First-principles data

ordered In0.5Al0.5S (space group No. 15)
functional: r²SCAN+rVV10
formation energy per atom: -0.95 eV atom⁻¹

CaAgSn3 (space group Cm)
functional: DFT (r2SCAN)
formation energy per atom: -0.22 eV atom⁻¹

Ba5AuO (space group No. 15)
functional: DFT (r2SCAN)
formation energy per atom: -1.01 eV atom⁻¹

Cs3NdSm2Te6 (space group No. 12)
functional: r²SCAN+rVV10
formation energy per atom: -1.68 eV atom⁻¹

Ni(HSeO3)2·4H2O (space group No. 15)
functional: r²SCAN+U+rVV10
formation energy per atom: -1.05 eV atom⁻¹

Sc5Rh6Sn (space group No. 65)
functional: DFT (r2SCAN)
formation energy per atom: -1.02 eV atom⁻¹

Ba2SrY2Cu2PtO10 (space group No. 12)
functional: r²SCAN+U
formation energy per atom: -2.51 eV atom⁻¹

C10H18N4O4S3 (space group P-1)
functional: r²SCAN+rVV10
formation energy per atom: -0.19 eV atom⁻¹

CaBePu2N4 (space group Cmcm)
functional: DFT (r2SCAN)
formation energy per atom: -1.35 eV atom⁻¹

Sr2ScHO3 (space group P4/nmm)
functional: DFT (r2SCAN)
formation energy per atom: -2.82 eV atom⁻¹

Mg4FeO5 (space group No. 2)
functional: r²SCAN+U
formation energy per atom: -2.72 eV atom⁻¹

Zr3SeCl7 (space group P3m1)
functional: r²SCAN+rVV10
formation energy per atom: -2.04 eV atom⁻¹